With MACE-MPA-0 (machine-learned potential), we obtain for Ag2CuSn (Pm) a lowest q = 0 optical phonon frequency ν_opt (minus sign if imaginary) of 49.13 cm⁻¹. With MEAM (force field), we obtain for tetragonal CoMn₃Ni₈ (P4/mmm, No. 123) a lowest q = 0 optical phonon frequency ν_opt (minus sign if imaginary) of 98.26 cm⁻¹. Calculations on rhombohedral carbon (R3̄m, No. 166) (-0.8% biaxial strain in the (0001) plane) with rev-vdW-DF2 yield a lowest q = 0 optical phonon frequency ν_opt (minus sign if imaginary) of 17.30 cm⁻¹. Calculations on tetragonal BaPd₂Sb₂ (P4/mmm, No. 123) (-1% biaxial strain in the (001) plane) with DFT-PBEsol yield a lowest q = 0 optical phonon frequency ν_opt (minus sign if imaginary) of 52.17 cm⁻¹. With PET-MAD-S 1.6 (machine-learned potential), we obtain for rhombohedral C₂HfSi (R3m, No. 160) a lowest q = 0 optical phonon frequency ν_opt (minus sign if imaginary) of 145.3 cm⁻¹. Calculations on half-Heusler BiCuMg (+1.5% biaxial strain in the (110) plane) with DFT-PBEsol yield a lowest q = 0 optical phonon frequency ν_opt (minus sign if imaginary) of 133.3 cm⁻¹. Calculations on SnSiC2 (P3m1) with DFT-PBEsol yield a lowest q = 0 optical phonon frequency ν_opt (minus sign if imaginary) of 165.0 cm⁻¹, an average high-frequency dielectric constant of 8.303, a long-wavelength index of refraction (isotropic average) of 2.882 and a refractive index difference ne − no of 0.150. Calculations on hexagonal MoN₃Ta₂ (P6̄m2, No. 187) with SevenNet-l3i5 (machine-learned potential) yield a lowest q = 0 optical phonon frequency ν_opt (minus sign if imaginary) of 83.81 cm⁻¹. With Stillinger-Weber (force field), we obtain for trigonal HgS₃Te₃Zn₅ (P3m1, No. 156) a lowest q = 0 optical phonon frequency ν_opt (minus sign if imaginary) of 31.40 cm⁻¹. Calculations on Janus SSeSn with r2SCAN+D3(BJ) yield a lowest q = 0 optical phonon frequency ν_opt (minus sign if imaginary) of 145.3 cm⁻¹, an average high-frequency dielectric constant of 7.885 and a long-wavelength index of refraction (isotropic average) of 2.808. With GFN1-xTB (tight binding), we obtain for zinc-blende GaAs (F-43m) (-3% uniaxial strain along [111]) a lowest q = 0 optical phonon frequency ν_opt (minus sign if imaginary) of 214.6 cm⁻¹. With DFT-r2SCAN, we obtain for monoclinic Mg₅O₇Zn₂ (C2/m, No. 12) (+3% uniaxial strain along [010]) a lowest q = 0 optical phonon frequency ν_opt (minus sign if imaginary) of 154.9 cm⁻¹, an average high-frequency dielectric constant of 3.443 and a long-wavelength index of refraction (isotropic average) of 1.855. Calculations on orthorhombic ordered SrZr₀.₅Ti₀.₅O₃ (Amm2, No. 38) (started as Amm2) with rigid-ion Morse (force field) (remark: doubtful) yield a lowest q = 0 optical phonon frequency ν_opt (minus sign if imaginary) of 93.20 cm⁻¹. With SevenNet-0 (machine-learned potential), we obtain for trigonal IrNi₃Si₂ (P3̄m1, No. 164) a lowest q = 0 optical phonon frequency ν_opt (minus sign if imaginary) of 66.68 cm⁻¹. With DFT-PBE, we obtain for trigonal Al₃NP₂ (P3m1, No. 156) (+3% biaxial strain in the (0001) plane) a lowest q = 0 optical phonon frequency ν_opt (minus sign if imaginary) of 97.13 cm⁻¹. Calculations on cubic C₄Sn₃Zr (P4̄3m, No. 215) (+1.5% uniaxial strain along [001]) with DFT-PBEsol yield a lowest q = 0 optical phonon frequency ν_opt (minus sign if imaginary) of 124.9 cm⁻¹ and an average high-frequency dielectric constant of 11.20. With DFT (LDA), we obtain for cubic Ga₄N₃P (P4̄3m, No. 215) (at 10 GPa) a lowest q = 0 optical phonon frequency ν_opt (minus sign if imaginary) of 149.9 cm⁻¹. With MACE-MPA-0+D3(BJ) (machine-learned potential), we obtain for Hf2SSe3 (P3m1) (+1% biaxial strain in the (0001) plane) a lowest q = 0 optical phonon frequency ν_opt (minus sign if imaginary) of 22.53 cm⁻¹. Calculations on CuPt-ordered GaP₀.₅As₀.₅ (R3m, No. 160) (+1.5% biaxial strain in the (0001) plane) with PET-MAD-S 1.6 (machine-learned potential) yield a lowest q = 0 optical phonon frequency ν_opt (minus sign if imaginary) of 70.80 cm⁻¹. With DFT-PBE, we obtain for hexagonal LiNaS (P6₃/mmc, No. 194) a lowest q = 0 optical phonon frequency ν_opt (minus sign if imaginary) of 100.8 cm⁻¹. With EAM (force field), we obtain for hcp Cu (P63/mmc) (-2% biaxial strain in the (0001) plane) a lowest q = 0 optical phonon frequency ν_opt (minus sign if imaginary) of 106.2 cm⁻¹. With DFT-PBEsol, we obtain for lonsdaleite germanium (-2.4% biaxial strain in the (0001) plane) a lowest q = 0 optical phonon frequency ν_opt (minus sign if imaginary) of 49.96 cm⁻¹. With EAM (force field), we obtain for orthorhombic TaW₂ (Fmmm, No. 69) a lowest q = 0 optical phonon frequency ν_opt (minus sign if imaginary) of 87.20 cm⁻¹. Calculations on dhcp aluminium (+3% biaxial strain in the (0001) plane) with PBE+D3(BJ) yield a lowest q = 0 optical phonon frequency ν_opt (minus sign if imaginary) of 96.29 cm⁻¹.